Within r²SCAN on r²SCAN+rVV10 geometries, a free-standing (001) film of 6 cation layers cut from polar orthorhombic (Pca21) ZrO2 (polar axis c, 1×2 cell, with 2 × (OH⁻ added on the positive face and H⁺ added on the negative face), doped with 1 Mg for Zr and 1 O vacancy per 53 Å² cell, dopants in the outermost cation layer at the polarization's positive face) (remark: not checked against measurements; the doped film is only metastable; includes a lasting rearrangement of the host) is found to have a Mg solution energy with rocksalt MgO as source and monoclinic ZrO2 as sink of 0.319 eV per Mg.